Calculated properties

orthorhombic RbOH (rubidium hydroxide) (Cmc21, No. 36) by r2SCAN -> mean atoms-in-molecules (AIM) basin volume for Rb 25.8 Å3, mean atoms-in-molecules (AIM) basin volume for O 19.1 Å3, mean atoms-in-molecules (AIM) basin volume for H 2.2 Å3
triclinic C3H10Cl2N2O4 (P-1, No. 2) by r2SCAN+rVV10 -> mean atoms-in-molecules (AIM) basin volume for C 8.7 Å3, mean atoms-in-molecules (AIM) basin volume for H 5.0 Å3, mean atoms-in-molecules (AIM) basin volume for O 16.3 Å3, mean atoms-in-molecules (AIM) basin volume for N 10.8 Å3, mean atoms-in-molecules (AIM) basin volume for Cl 16.4 Å3
cubic Rh4Pd3SrO12 (Im-3, No. 204) by r2SCAN -> mean atoms-in-molecules (AIM) basin volume for Sr 14.1 Å3, mean atoms-in-molecules (AIM) basin volume for Pd 13.3 Å3, mean atoms-in-molecules (AIM) basin volume for Rh 10.9 Å3, mean atoms-in-molecules (AIM) basin volume for O 9.8 Å3
monoclinic La4B6O15 (C2/c, No. 15) by r2SCAN -> mean atoms-in-molecules (AIM) basin volume for La 18.0 Å3, mean atoms-in-molecules (AIM) basin volume for B 1.2 Å3, mean atoms-in-molecules (AIM) basin volume for O 12.6 Å3